NbB2 (P6/mmm), interstitial W (W_i) diffusion / r2SCAN (remark: not checked against measurements; the ideal crystal is unstable in this method) / energy of the true interstitial relative to the lowest-energy configuration, in which it occupies a host site 1.16 eV